A surface Mo atom (bonded to 2 O and 10 Mo, and to O of the adsorbate; 1.1 Å below the adsorbate-free surface's top heavy atom) beside intact adsorbed iPrOH on O-covered Mo(110) (0.50 ML, threefold sites, 2×1) (adsorbed at an areal density of 0.89/nm²) was studied in RPBE ΔSCF on r2SCAN+rVV10 geometries, where its Mo 3d5/2 XPS peak position on a Fermi-referenced binding-energy scale calibrated with one measured line equals 228.32 eV and its ΔBE(Mo 3d5/2) vs. the substrate peak equals 0.42 eV.